DFT results

Q: What does transition-state theory on r²SCAN+rVV10 give for the reaction Si-H* + Si2H6 → Si-SiH3* + SiH4 (ligand exchange on a hydrogen-ended surface) on H-terminated Si(100)-(2×1) with one H per dimer atom (simulation cell of area 1.18 nm²) (remark: not checked against measurements)?
A: The log10 reaction rate (s⁻¹ per free site, from the gas, 1 Torr, 100 °C) is -23.0, the log10 reaction rate (s⁻¹ per free site, from the gas, 1 Torr, 200 °C) is -17.7, the log10 reaction rate (s⁻¹ per free site, from the gas, 1 Torr, 300 °C) is -14.2, the log10 reaction rate (s⁻¹ per free site, from the gas, 1 Torr, 400 °C) is -11.8, the log10 k for the surface reaction of the adsorbed reactant (k in s⁻¹, 100 °C) is -16.3 and the log10 k for the surface reaction of the adsorbed reactant (k in s⁻¹, 200 °C) is -10.2.

Task: estimate the transition-state theory on RPBE//r²SCAN+rVV10 result for the etch step (*Si)2Ge(OH)2 + H2O(g) → (*Si)Ge(OH)3 + *SiH (H2O breaking the Ge-Si back bond; once the site has reacted with 1 H2O) on Si0.5Ge0.5(100)-(2×1), with one H on each dimer atom (at the Ge that starts bonded to O at 1.79, O at 1.80, Si at 2.40 and Si at 2.41 Å, whose 2.41 Å bond breaks, 1.22 nm² cell) (remark: r2SCAN+rVV10 missed its lab check on barriers; one random arrangement of the alloy).
Answer: log10 reaction rate (s⁻¹ per free site, from gas, 1 Torr, 25 °C) -24.0, log10 reaction rate (s⁻¹ per free site, from gas, 1 Torr, 250 °C) -13.0, log10 reaction rate (s⁻¹ per free site, from gas, 1 Torr, 600 °C) -7.0 and log₁₀ of the surface reaction rate constant k (s⁻¹) from the adsorbed state at 25 °C -15.6

Q: What does transition-state theory on r²SCAN+rVV10 give for the etch step (*Ge)2(*GeH)GeH + CF2(g) → (*Ge)(*GeH)GeH-CF2-*Ge (CF2 inserting into the Ge-Ge back bond) on H-terminated Ge(100)-(2×1) (one H per dimer atom) (in-plane cell area of 1.28 nm²) (remark: this method missed its lab check on barriers)?
A: The log10 reaction rate (s⁻¹ per free site, from gas, 1 Torr, 25 °C) is -3.3, the log10 reaction rate (s⁻¹ per free site, from gas, 1 Torr, 250 °C) is -1.5, the log10 reaction rate (s⁻¹ per free site, from gas, 1 Torr, 600 °C) is -0.3, the log₁₀ of the surface reaction rate constant k (s⁻¹) from the adsorbed state at 25 °C is 4.2 and the log₁₀ of the surface reaction rate constant k (s⁻¹) from the adsorbed state at 250 °C is 7.1.

Task: estimate the transition-state theory on rev-vdW-DF2//r²SCAN+rVV10 result for the reaction C3H8(g) → CH(CH3)2* + H* (dissociative adsorption; CH(CH3)2 goes to the Ga atom and H to the N atom) at two bonded surface atoms (bare Ga and bare N) on bare GaN(10-10) surface (surface supercell of 1.32 nm²) (remark: r2SCAN+rVV10 missed its lab check on barriers).
Answer: base-10 logarithm of the per-site rate (s⁻¹, per free site) of barrier crossing from the gas at 1 Torr and 700 °C -1.9, base-10 logarithm of the per-site rate (s⁻¹, per free site) of barrier crossing from the gas at 1 Torr and 900 °C -1.1, base-10 logarithm of the per-site rate (s⁻¹, per free site) of barrier crossing from the gas at 1 Torr and 1100 °C -0.6, log10 k (s⁻¹) for barrier crossing from the adsorbed state, 700 °C 7.3, log10 k (s⁻¹) for barrier crossing from the adsorbed state, 900 °C 8.2 and log10 k (s⁻¹) for barrier crossing from the adsorbed state, 1100 °C 8.9

Q: What does transition-state theory on HSE06-D3(BJ)//r²SCAN+rVV10 give for the etch step CH2F2(g) → CH2F (on 1 O) + F (on 1 Al) (CH2F2 breaking its C-F bond) on adsorbate-free (0001) surface of alpha-phase Al2O3 (in-plane cell area of 1.37 nm²) (remark: not checked against measurements)?
A: The log10 reaction rate (s⁻¹ per free site, from gas, 1 Torr, 250 °C) is 0.1, the log10 reaction rate (s⁻¹ per free site, from gas, 1 Torr, 600 °C) is 0.6, the log₁₀ of the surface reaction rate constant k (s⁻¹) from the adsorbed state at 25 °C is -2.9, the log₁₀ of the surface reaction rate constant k (s⁻¹) from the adsorbed state at 250 °C is 3.5 and the log₁₀ of the surface reaction rate constant k (s⁻¹) from the adsorbed state at 600 °C is 6.9.

Q: What does transition-state theory on ωB97M-V//r²SCAN+rVV10 give for the etch step (*O)3SiF + HF(g) → (*O)2SiF2 + *OH (HF breaking the Si-O back bond) on α-cristobalite SiO2(101) with 4.9 single silanols per nm² (1.63 nm² cell) (remark: r2SCAN+rVV10 missed its lab check on barriers)?
A: The log10 of the rate per empty site in s⁻¹ for gas-phase reactant at 1 Torr crossing the barrier at 25 °C is -13.8, the log10 of the rate per empty site in s⁻¹ for gas-phase reactant at 1 Torr crossing the barrier at 250 °C is -6.8, the log10 of the rate per empty site in s⁻¹ for gas-phase reactant at 1 Torr crossing the barrier at 600 °C is -3.1, the log10 k (k in s⁻¹) at 25 °C, starting from the adsorbed state is -13.5, the log10 k (k in s⁻¹) at 250 °C, starting from the adsorbed state is -2.5 and the log10 k (k in s⁻¹) at 600 °C, starting from the adsorbed state is 3.4.

Q: What does transition-state theory on RPBE//r²SCAN+rVV10 give for the reaction HCl(g) → Cl* + H* (dissociative adsorption) at the two atoms of one dimer (bare As and bare As) on bare c(4×4)β-reconstructed GaAs(001) surface (central dimer of the block, 1.28 nm² surface cell) (remark: r2SCAN+rVV10 missed its lab check on barriers)?
A: The base-10 logarithm of the per-site rate (s⁻¹, per free site) of barrier crossing from the gas at 1 Torr and 400 °C is -4.9, the base-10 logarithm of the per-site rate (s⁻¹, per free site) of barrier crossing from the gas at 1 Torr and 550 °C is -3.4 and the base-10 logarithm of the per-site rate (s⁻¹, per free site) of barrier crossing from the gas at 1 Torr and 700 °C is -2.4.

Task: estimate the transition-state theory on ωB97M-V//r²SCAN+rVV10 result for the reaction N-H* + SiH4 → N-SiH3* + H2 (first ligand exchange) on β-phase Si3N4(0001) with surface group densities of 6.0 nm⁻² (NH2) and 6.0 nm⁻² (NH) (surface supercell of 1.50 nm²) (remark: r2SCAN+rVV10 missed its lab check on barriers).
Answer: base-10 logarithm of the per-site rate (s⁻¹, per free site) of barrier crossing from the gas at 1 Torr and 100 °C -15.1, base-10 logarithm of the per-site rate (s⁻¹, per free site) of barrier crossing from the gas at 1 Torr and 200 °C -11.4, base-10 logarithm of the per-site rate (s⁻¹, per free site) of barrier crossing from the gas at 1 Torr and 300 °C -9.0, base-10 logarithm of the per-site rate (s⁻¹, per free site) of barrier crossing from the gas at 1 Torr and 400 °C -7.3, log10 k (s⁻¹) for barrier crossing from the adsorbed state, 100 °C -8.7 and log10 k (s⁻¹) for barrier crossing from the adsorbed state, 200 °C -4.5

Task: estimate the transition-state theory on ωB97M-V//r²SCAN+rVV10 result for the etch step HBr(g) → Br (on 1 Ti) + H (on 1 O) (HBr splitting its H-Br bond, starting over Ti and O) on hydroxylated anatase TiO2(001) bearing 4.7 terminal OH groups per nm² (cell area 1.28 nm²) (remark: not checked against measurements).
Answer: log10 of the rate per empty site in s⁻¹ for gas-phase reactant at 1 Torr crossing the barrier at 25 °C 2.3, log10 of the rate per empty site in s⁻¹ for gas-phase reactant at 1 Torr crossing the barrier at 250 °C 2.5, log10 of the rate per empty site in s⁻¹ for gas-phase reactant at 1 Torr crossing the barrier at 600 °C 2.8, log10 k (k in s⁻¹) at 25 °C, starting from the adsorbed state 7.7, log10 k (k in s⁻¹) at 250 °C, starting from the adsorbed state 9.6 and log10 k (k in s⁻¹) at 600 °C, starting from the adsorbed state 10.6

Task: estimate the transition-state theory on HSE06-D3(BJ)//r²SCAN+rVV10 result for the etch step (*NH)2(*O)SiF + HF(g) → (*NH)2SiF2 + *OH (HF breaking the Si-O back bond) on amorphous Si2N2O surface with 1.7 NH2/nm², 3.4 OH/nm² and 3.4 NH/nm² (Si center with initial d(Si–F) = 1.59 Å, d(Si–O) = 1.64 Å and d(Si–N) = 1.69, 1.71 Å, breaking the 1.64 Å bond, cell area 1.18 nm²) (remark: r2SCAN+rVV10 missed its lab check on barriers; its edge-sharing tetrahedra may be unusually reactive; one patch of a glass that a learned potential made; one site of one small amorphous model; the surface is metastable, as it has a lower form).
Answer: log10 reaction rate (s⁻¹ per free site, from gas, 1 Torr, 25 °C) -15.3, log10 reaction rate (s⁻¹ per free site, from gas, 1 Torr, 250 °C) -7.7, log10 reaction rate (s⁻¹ per free site, from gas, 1 Torr, 600 °C) -3.5, log₁₀ of the surface reaction rate constant k (s⁻¹) from the adsorbed state at 25 °C -11.7, log₁₀ of the surface reaction rate constant k (s⁻¹) from the adsorbed state at 250 °C -1.5 and log₁₀ of the surface reaction rate constant k (s⁻¹) from the adsorbed state at 600 °C 3.9

Q: What does transition-state theory on ωB97M-V//r²SCAN+rVV10 with a CCSD(T) cluster correction give for the reaction SiCl2(g) + H* → SiHCl2* (insertion in a surface bond) at a surface Si atom on H-saturated 4H-SiC(0001) (surface supercell of 0.98 nm²) (remark: not checked against measurements)?
A: The base-10 logarithm of the per-site rate (s⁻¹, per free site) of barrier crossing from the gas at 1 Torr and 1100 °C is -0.7, the base-10 logarithm of the per-site rate (s⁻¹, per free site) of barrier crossing from the gas at 1 Torr and 1350 °C is -0.3 and the base-10 logarithm of the per-site rate (s⁻¹, per free site) of barrier crossing from the gas at 1 Torr and 1600 °C is 0.1.